First-principles data

monoclinic LaAuSO2 (P2_1), -2.4% (001) biaxial strain by evGW0@r2SCAN -> computed min. direct gap 3.327 eV
cubic intermetallic MgIrAgIn (F-43m) by AM05 -> near-Fermi-level density of states (DOS, window half-width ≈ 0.2 eV) 0.397 states/eV per atom, average band velocity magnitude at EF 7.961 10⁵ m/s
IrNiPb4 (P4/mmm) by PBEsol (remark: without LO-TO splitting) -> top zone-centre optical mode 130 cm-1
orthorhombic Sc3InGa2N6 (scandium indium gallium nitride) (Pmmm) by PBEsol (remark: without LO-TO splitting) -> top zone-centre optical mode 659 cm-1
RbKCa2Sb2 (P4mm) by HSE06 -> computed min. direct gap 2.280 eV
monoclinic SnPtS2Se2 (C2/m) by HSE06+D3(BJ) -> minimum optical phonon frequency ω_min at the Γ point (imaginary modes negative) 87.25 cm-1
monoclinic Ag2Sc2S3Se (C2) by PBEsol -> minimum optical phonon frequency ω_min at the Γ point (imaginary modes negative) 15.46 cm-1, mean clamped-ion dielectric constant 7.162, long-wavelength index of refraction (isotropic average) 2.676
Si6C4SnGe (Cm) by PBEsol -> longitudinal wave velocity of the polycrystalline aggregate 6.766 km/s, isotropic aggregate VS 3.633 km/s, elastic-constant Debye temperature TD 494.5 K
tetragonal intermetallic NbAuAl2 (P4/mmm) by HSE06 -> elastic-constant Debye temperature TD 303.4 K
InB4N2As3 (R3m) by revTPSS -> near-Fermi-level density of states (DOS, window half-width ≈ 0.2 eV) 0.133 states/eV per atom
TiNb3V2Bi2 (I4mm) by HSE06 -> enthalpy of formation 0.03 eV per atom
tetragonal intermetallic ZrAu (P4/mmm), fixed TiAu cell by PBEsol -> electron-phonon resistivity at 300 K 8.4 uOhm cm
rhombohedral TiZrCN (R3m) by HSE06 -> near-Fermi-level density of states (DOS, window half-width ≈ 0.2 eV) 0.232 states/eV per atom, average band velocity magnitude at EF 8.264 10⁵ m/s
rhombohedral intermetallic LaAu2Al (R-3m) by HSE12s -> mean atomic volume 22.8 A^3/atom
triclinic intermetallic Ba2Y2Zn3Ag5 (P1) by PBEsol -> longitudinal wave velocity of the polycrystalline aggregate 3.136 km/s, isotropic aggregate VS 1.514 km/s, elastic-constant Debye temperature TD 176.9 K
Ir2Au (Fd-3m) by HSE06 -> near-Fermi-level density of states (DOS, window half-width ≈ 0.2 eV) 0.548 states/eV per atom, spin polarisation of the electronic states near the Fermi level -39.27 %, largest local magnetic moment (spin contribution) 0.736 Bohr magnetons
orthorhombic intermetallic Mg6Cu2AuBi3 (Immm) by r2SCAN (remark: without LO-TO splitting) -> top zone-centre optical mode 256 cm-1
rhombohedral Zr3TaC2N2 (R-3m) by rev-vdW-DF2 -> near-Fermi-level density of states (DOS, window half-width ≈ 0.2 eV) 0.302 states/eV per atom
tetragonal Al2B3N5 (I-4m2), pressure: 2 GPa by r2SCAN -> dilatation ΔV/V -0.667 %
rhombohedral VTiCN (R-3m) by PBEsol -> a-axis length 2.944 Å, c-axis lattice parameter 29.02 Å, crystal density 5.712 g cm⁻³, average nearest-neighbor distance 2.070 Å
cotunnite-type CaH2 (Pnma) by PET-OMAD-S (machine-learned potential) (remark: without LO-TO splitting) -> top zone-centre optical mode 1130 cm-1
rhombohedral Sc2GeC (R3m) by HSE06 -> mean atomic volume 16.6 A^3/atom
tetragonal Cs2HgSnTe4 (cesium mercury tin telluride) (I-42m) by PET-OMAD-S (machine-learned potential) (remark: without LO-TO splitting) -> top zone-centre optical mode 185 cm-1
rhombohedral GaAl4P2As3 (R3m) by OFR2 (remark: doubtful: it includes the strain energy of another functional's geometry) -> enthalpy of formation -0.55 eV per atom